amorphous Ru<sub>50</sub>Ta<sub>50</sub> with one Ta atom replaced by Cu, mean across local environments, one per site by PBEsol on r2SCAN geometries (remark: not checked against measurements; a learned potential made the glass; only 2 sites gave a value; sites were chosen for an easy hop of the host's atom) => impurity–vacancy binding energy with a neighboring V_Ta (positive values mean attraction) -0.04 eV, ΔE‡ for the hop into a neighboring Ta vacancy 0.43 eV
dimerized Si(100)-(2×1) with one terminal Si-Cl bond per dimer atom, etch step (*Ge)2(*GeCl)SiCl + HCl(g) → (*Ge)(*GeCl)SiCl2 + *GeH (HCl breaking the Si-Ge back bond; Ge in place of three of the site's Si neighbours), 1.18 nm² surface cell by r2SCAN+rVV10 => Si-Cl distance at the transition state (a bond that the reaction forms) 2.89 Å, Ge-H distance at the transition state (a bond that the reaction forms) 1.76 Å, scissile Cl–H bond length in the transition structure 1.82 Å, scissile Si–Ge bond length in the transition structure 2.78 Å, lower limit of the transition-state imaginary vibrational frequency 457 cm⁻¹
Ta_Si in MoSi<sub>2</sub>(112) (tetragonal phase, Si termination, depth 0.5 Å) by rev-vdW-DF2 => height of Ta relative to the top atomic plane of the clean surface -0.49 Å, off-center displacement of Ta 0.41 Å, r(Ta–nearest Si) 2.47 Å, r(Ta–nearest Mo) 2.64 Å, Bader charge of the tantalum atom 0.78 e, largest shift in a host atom's position 0.44 Å
gaseous hydroxytrimethylsilane (SiMe3(OH)), O atom (bonded to H and Si), isolated, in vacuum by HSE06 ΔSCF on r2SCAN+rVV10 geometries => E<sub>B</sub>(O 1s) (E<sub>vac</sub> = 0, calibrated to one experimental line) 538.09 eV, ΔBE(O 1s) vs. gas-phase H<sub>2</sub>O (reference O bonded to 2 H) -1.81 eV